Calculations on alpha-SnO [No. 129] ([110] axis strained by +2.4%, remaining dimensions unchanged) with r2SCAN+D3(BJ) yield a strain energy of 5.780 meV per atom and a uniaxial tensile stress (negative in compression) of 4.406 GPa.

Calculations on KAgHgS2 [C2/m] (-3% biaxial strain in the (010) plane) with SevenNet-l3i5 (machine-learned potential) yield a strain energy of 5.922 meV per atom and a half-trace of the in-plane stress tensor (compression negative) of -1.147 GPa.

Calculations on SrGe2I6 [C2/m] (-1% biaxial strain in the (001) plane) with rev-vdW-DF2 yield a strain energy of 0.652 meV per atom and a half-trace of the in-plane stress tensor (compression negative) of -0.256 GPa.

Calculations on BiAs$_{2}$Te$_{3}$ [No. 164] (strained +2.4% in shear between [1$\bar{1}$00] and [0001]) with SCAN+rVV10 yield a strain energy of 1.966 meV per atom and a shearing stress of 0.989 GPa.

Calculations on rock-salt SnTe [Fm-3m] (-2.4% uniaxial strain along [001], other dimensions held) with AM05 yield a strain energy of 7.997 meV per atom and a uniaxial tensile stress (negative in compression) of -3.550 GPa.

Calculations on Cu$_{3}$CS$_{4}$ [No. 121] ([001] axis strained by +1%, remaining dimensions unchanged) with DFT-PBEsol yield a strain energy of 0.720 meV per atom and a uniaxial tensile stress (negative in compression) of 1.445 GPa.

With SCAN+rVV10, we obtain for Ge2TeSe [P4/mmm] (+1% uniaxial strain along [110]) a strain energy of 1.041 meV per atom and a uniaxial tensile stress (negative in compression) of 1.741 GPa.

With EAM (force field), we obtain for WPd$_{2}$Pt [No. 139] (+4.5% isotropic strain within the (001) plane) a strain energy of 17.22 meV per atom and a half-trace of the in-plane stress tensor (compression negative) of 2.894 GPa.

Calculations on Pd$_{4}$Ag$_{5}$ [No. 12] (+0.75% isotropic strain within the (001) plane) with PET-MAD-S 1.6 (machine-learned potential) yield a strain energy of 0.885 meV per atom and a half-trace of the in-plane stress tensor (compression negative) of 1.045 GPa.

Calculations on MgNi$_{2}$Te$_{3}$ [No. 182] (+1.6% equibiaxial strain in (0001), other strain components zero) with PET-OMat-S (machine-learned potential) yield a strain energy of 5.579 meV per atom and a half-trace of the in-plane stress tensor (compression negative) of 2.542 GPa.

Calculations on Ir$_{7}$RhNi$_{2}$ [No. 156] (+3% axial strain in the [0001] direction) with MACE-MPA-0 (machine-learned potential) yield a strain energy of 12.56 meV per atom and a uniaxial tensile stress (negative in compression) of 9.699 GPa.

With PET-OMat-S (machine-learned potential), we obtain for B2Co3Sm [P6/mmm] (-2.4% [0001] uniaxial strain) a strain energy of 2.610 meV per atom and a uniaxial tensile stress (negative in compression) of -3.182 GPa.

Calculations on Sn$_{2}$Ge$_{3}$SSe$_{4}$ [No. 160] (+2.4% equibiaxial strain in (10$\bar{1}$0), other strain components zero) with MACE-MPA-0 (machine-learned potential) yield a strain energy of 5.819 meV per atom and a half-trace of the in-plane stress tensor (compression negative) of 1.500 GPa.

With DFT-PBEsol, we obtain for Pb$_{2}$SnS$_{3}$ [No. 59] (+0.5% isotropic strain within the (001) plane) a strain energy of 0.560 meV per atom and a half-trace of the in-plane stress tensor (compression negative) of 0.772 GPa.

Calculations on CuAl2-type Mo$_{2}$B (+1.5% isotropic strain within the (100) plane) with MACE-MPA-0 (machine-learned potential) yield a strain energy of 7.981 meV per atom and a half-trace of the in-plane stress tensor (compression negative) of 6.908 GPa.

Calculations on BaHfAsPO$_{8}$ [No. 8] (+2.4% isotropic strain within the (100) plane) with PET-OMat-S (machine-learned potential) yield a strain energy of 7.599 meV per atom and a half-trace of the in-plane stress tensor (compression negative) of 3.075 GPa.